First-principles data

Task: estimate the DFT (PBEsol) result for LuScV3O8 (Cm) (remark: doubtful: the cell and its end members may not have kept one structure).
Answer: formation energy referenced to the C2/m phases of Sc₂V₃O₈ and Lu₂V₃O₈ 2.838 meV per atom